Simulation summary

## GaTaVO6 [P4_2nm]
r²SCAN+U results
V–O nearest-neighbor distance: 1.90 Å
Ta–O nearest-neighbor distance: 1.95 Å
Ga–O nearest-neighbor distance: 1.96 Å

## SrPd9As2 [I4_1/amd]
r2SCAN results
interband contribution to ε2 at 0.5 eV: 87
interband contribution to ε2 at 0.75 eV: 56
interband contribution to ε2 at 1 eV: 40
interband contribution to ε2 at 1.25 eV: 34
interband contribution to ε2 at 1.5 eV: 30
interband contribution to ε2 at 2 eV: 22

## Rb2Au2P2S6 [C2/m]
r²SCAN+rVV10 results
number of 4p electrons per rubidium atom in filled states: 6.0
normalized first moment of the occupied Rb 4p projected density of states about the VBM: -9.99 eV
number of 5d electrons per gold atom in filled states: 9.6
normalized first moment of the occupied Au 5d projected density of states about the VBM: -2.95 eV
number of 3p electrons per phosphorus atom in filled states: 2.9
number of 3p electrons per sulfur atom in filled states: 4.6

## RaCa2(CO3)2F2 [Cmcm]
r2SCAN results
atomic volume: 13.6 Å³/atom